DFT results

CsBaVSe₄ [No. 62] by r2SCAN -> E_f -1.50 eV per atom
Zr₄Pt₂N [No. 227] by r2SCAN -> shear modulus 77 GPa, elastic modulus 203 GPa
Cs₂RbAg₂GaS₄ [No. 14] by r²SCAN+rVV10 -> volume 31.7 Å3/atom
melilite-type Na₂LiBe₂F₇ by r2SCAN -> E_f -3.31 eV per atom
Si(SeO₃)₂ [No. 14] by r2SCAN -> volume 12.1 Å3/atom
K₂Na₂CaP₁₄ [No. 148] by HSE06 -> theoretical E_g (direct) 2.70 eV, ρ_calc 1.79 g/cm3
Cd₃Se₂S [No. 9] by derived from AMSET without the carriers' screening of phonons (r²SCAN's bands fitted to HSE06's, with spin-orbit coupling), and from the phonons' Boltzmann equation (r²SCAN+rVV10) -> peak p-type ZT at 600 K with the lattice thermal conductivity scaled from 300 K 0.24
CsCu₂NbTe₄ [No. 5], temperature: 300, bands: hse06, carriers: electrons, doping: 19 by AMSET without the carriers' screening of phonons (r²SCAN's bands fitted to HSE06's, with spin-orbit coupling) -> Seebeck coefficient calculated with AMSET at 300 K and an electron concentration of 10¹⁹ cm⁻³ -450 μV/K, n-type PF_max at 300 K calculated with AMSET 4.8 μW/(cm K²), AMSET-calculated best-axis power factor (PF) at 300 K, maximized over electron concentration 11.3 μW/(cm K²), ratio of the maximum n-type power factor along the best axis to the worst-axis power factor at the same carrier concentration (AMSET, 300 K) 8.1, maximum figure of merit zT under electron doping at 300 K using an assumed lattice thermal conductivity 0.13
CuMg₂ScTe₄ [No. 121] by DD-r²SCANH with spin-orbit coupling -> DD-r2SCANH minimum direct gap minus fundamental gap 0.13 eV
Ba3Sr3Ag4Te14 [P-3] by r²SCAN+rVV10 -> bulk modulus B 38 GPa
In₅SnO₈ [No. 216] by r²SCAN+rVV10 -> ρ_calc 6.76 g/cm3, energy relative to competing phases 157 meV atom⁻¹, cohesive energy (E_coh) 4.47 eV per atom, total DOS at the Fermi energy 0.14 per eV per atom
BaGeAs₂ [No. 122] by r2SCAN -> bulk modulus B 44 GPa